- BaEuRu2Ir2Ge4 (C222, orthorhombic): r2SCAN meta-GGA E_mix (ref. BaRuIrGe2 and EuRuIrGe2, both I-4m2) 27.43 meV per atom, ν_VRH 0.217, longitudinal wave velocity of the polycrystalline aggregate 4.198 km s⁻¹, polycrystalline transverse sound velocity 2.525 km s⁻¹, Debye temperature ΘD from the average sound velocity 308.3 K